* amorphous InGaZnO4 (cooled at 3 K/ps), In atom (with a share of the trapped electrons; neighbours O at 2.15, 2.17, 2.17, 2.21 and 2.38 Å; nearest metal Ga at 2.53 Å; 4.04 Å from the defect) at interstitial H (charge -1; as a hydroxyl; nearest metals Ga at 2.4 Å, Ga at 2.4 Å, Zn at 2.5 Å, In at 3.1 Å and In at 3.2 Å): r2SCAN (remark: a learned potential made the glass; metals trap two of the electrons, and in HSE06 such forms are almost never as stable as charge +1; includes a lasting rearrangement of the glass) additional s electron count in the atom's sphere compared with its defect-free value 0.12